{"formula": "bond scission of adsorbed SiI2 that gives SiI* and I* on copper (111)", "xc": "rev-vdW-DF2", "remark": "not checked against measurements", "reaction energy (each species adsorbed separately) [eV]": -0.47}
{"formula": "hydrogen-passivated silicon (110) surface outside the reaction site", "case": "reaction SiH3* + H* → SiH2* + H2(g) (elimination from an adsorbed fragment; the group's H leaves with the other site's H) at two bonded surface atoms (Si-SiH3 and Si-H), surface cell area 1.25 nm²", "xc": "r2SCAN+rVV10", "remark": "not checked against measurements", "reaction energy (to the separated products, at the best site found) [eV]": 1.62}
{"formula": "surface reaction Al(CH3CH(CH2)CH3)(ads) + H(ads) → Al(ads) + CH3CH(CH3)CH3(ads) on Al3Sc(111) with Al/Sc termination", "xc": "rev-vdW-DF2", "remark": "this method puts whole depositions too far uphill", "reaction energy (each species adsorbed separately) [eV]": 0.12}
{"formula": "WCl2 + H → WCl + HCl reaction with all species adsorbed on W(110)", "xc": "optB88-vdW//rev-vdW-DF2", "remark": "this method puts whole depositions too far uphill", "reaction energy (each species adsorbed separately) [eV]": 2.41}
{"formula": "the reaction CHNH* → CH* + NH* on Al/Rh-terminated RhAl(110)", "xc": "RPBE//rev-vdW-DF2", "remark": "not checked against measurements", "reaction energy (each species adsorbed separately) [eV]": 0.38}
{"formula": "SiH3F(a) → SiH3(a) + F(a) on the Si-terminated (110) face of Mo5Si3", "xc": "r2SCAN+rVV10//rev-vdW-DF2", "remark": "not checked against measurements", "reaction energy (each species adsorbed separately) [eV]": -0.07}
{"formula": "*CH2N → *CH2 + *N on t-MoSi2(112) (tetragonal phase, Si-terminated)", "xc": "RPBE//rev-vdW-DF2", "remark": "not checked against measurements; the surface itself rearranges", "reaction energy (each species adsorbed separately) [eV]": -0.47}
{"formula": "non-crystalline SiO2 with 4.1 surface OH groups per square nanometer", "case": "reaction Ru(tmm)(CO)3 → Ru(tmm)(CO)2* + CO (Ru(tmm)(CO)3 = tricarbonyl(trimethylenemethane)ruthenium) at a full inhibitor layer of butanoic acid (bound by nPrCOOH + OH* → C4H7O2* + H2O; 3.4 per nm²), less one molecule per cell,, 1.45 nm² surface unit cell", "xc": "optB88-vdW//r2SCAN+rVV10", "remark": "not checked against measurements; one patch of a glass that a learned potential made; the slab has a lower form", "reaction energy (from the separated reactants to the adsorbed products) [eV]": 0.56, "reaction energy (from the separated reactants to the separated products) [eV]": 0.75}